Calculated properties

| Formula | System | Functional | Remark | Average Bader charge on added H atoms coordinated to 1 O [e] | Mean length of the H-O bonds formed by added H with O coordination number 1 [Å] |
|---|---|---|---|---|---|
| HF/hydroxylated m-HfO$_2$(001), θ(HF) = 7.6 nm⁻², bridging OH before adsorption 7.6 nm⁻² | cell area 1.05 nm² | r2SCAN+rVV10 | a rebuilt layer, which a real surface needn't reach | 0.63 | 0.976 |